DFT results

formula  case  theory  remark  IAO partial charge on Si in the ground state [e]
(001) silicon with a nitrided SiO2 dielectric  Si atom (bonded to 2 O at 1.63 to 1.64 Å and 2 N at 1.79 Å; 2.8 Å into the amorphous SiO2 from the interface) in a stack  HSE06 hybrid DFT  one small model of the interface  1.65